Computed values

free-standing (110) slab of tetragonal (P42/nmc) ZrO₂ with 6 cation layers, indexed with a = 3.6 Å, b = 3.6 Å, c = 5.2 Å, coverage of 2 NH₃ per 26 Å² on each surface by r2SCAN+rVV10 (remark: not checked against measurements; the bare film is only metastable; it may have no barrier to the lower form; only metastable) → E_ads per NH₃ on the clean slab (negative if exothermic) -1.021 eV
a free-standing (011) film of 8 cation layers cut from polar orthorhombic (Pca21) Hf0.5Zr0.5O2, polar axis c, Hf and Zr in alternate planes, with 1 × (Cl⁻ added on the positive face and H⁺ added on the negative face) per 37 Å² cell by HSE06 on r2SCAN+rVV10 geometries (remark: not checked against measurements; the bare film is only metastable) → reaction energy relative to the bare film per pair of charges added to the surfaces, with uptake of HCl (negative if favorable) -2.992 eV
free-standing (101) slab of tetragonal (P42/nmc) HfO₂ with 5 cation layers, indexed with a = 3.6 Å, b = 3.6 Å, c = 5.2 Å, coverage of 1 NH₃ per 45 Å² on each surface by LDA on r2SCAN+rVV10 geometries (remark: not checked against measurements; the bare film is only metastable; it may have no barrier to the lower form; only metastable) → E_ads per NH₃ on the clean slab (negative if exothermic) -1.685 eV